* Co2NiAs2O8 (P21/c, No. 14): PBE+U calculated lowest unoccupied minus highest occupied band energy on the Brillouin-zone sampling grid (can exceed the band gap, 0 if smaller than 0.1 eV) 2.18 eV
* HgZnSe2 (R-3m): PET-MAD-S 1.6 (machine-learned potential) lowest Γ-point phonon frequency excluding acoustic modes (imaginary reported as negative) -74.49 cm^-1